crystal	symmetry	method	remark	energy of mixing from MgSc6HfO12 and MgIn6HfO12 in the C2 structure [meV/atom]
MgSc3In3HfO12	C2	HSE06	doubtful: it includes the strain energy of another functional's geometry	1.128
HfIn5MgO12Sc	C2	PBE	-	-2.897